{"compound": "monoclinic MoTeSe", "space_group": "Pm, No. 6", "method": "HSE06, on the structure from r2SCAN+rVV10", "electronic permittivity in HSE06": 13.56}
{"compound": "La3RhO7", "space_group": "Cmcm", "method": "HSE06, on the structure from r2SCAN", "electronic permittivity in HSE06": 6.11}
{"compound": "monoclinic titanium tin sulfide (TiSn4S6)", "space_group": "Cc, No. 9", "method": "HSE06, on the structure from r2SCAN+rVV10", "electronic permittivity in HSE06": 7.64}
{"compound": "trigonal calcium niobium oxide (CaNb2O6)", "space_group": "P-3, No. 147", "method": "HSE06, on the structure from r2SCAN+U", "electronic permittivity in HSE06": 3.93}